compound, case, method, remark, quadrupole coupling C_Q of ¹¹⁵In [MHz], field-gradient asymmetry η
non-crystalline InGaZnO4 formed by cooling at 270 kelvin per picosecond, "In atom (neighbours O at 2.06, 2.19, 2.27, 2.38 and 2.54 Å; H at 1.75 Å; nearest metal Zn at 3.09 Å; 1.75 Å from the defect) at interstitial H (charge -1; as H on metal; nearest metals In at 1.8 Å, Zn at 2.0 Å, Zn at 2.5 Å, Ga at 3.2 Å and Zn at 3.2 Å)", LAK on r²SCAN geometries, "such values missed their lab check, which had only other elements; a learned potential made the glass; usually not the lowest form at this charge; includes a lasting rearrangement of the glass", -480, 0.20